Calculations on an O atom (bonded to 1 In, 1 Ga and 1 Zn at 1.86 to 2.11 Å) in a-InGaZnO4 at a low density of 5.24 g/cm³ (defect-free quenched configuration #8) with LAK on r2SCAN geometries (remark: such values missed their lab check; a learned potential made the glass) yield an electric quadrupole coupling constant C_Q of the O-17 nucleus of 2.95 MHz.

Calculations on the Al vacancy on Al/Zr-terminated L12 Zr3Al(100) (top atoms shifted to the lowest form found in the cut's own cell) with RPBE (remark: not checked against measurements; uses lower magnetic states in which it wasn't relaxed) yield an E_form^eff (T = 300 °C, vs. bulk crystal at exact stoichiometry) of 0.97 eV.